DFT results

| Crystal | Space group | System | Method | Volume [Å³ per atom] |
|---|---|---|---|---|
| rhombohedral Ge7Si2C | R3m, #160 | at 12 GPa | GFN1-xTB (tight binding) | 19.0 |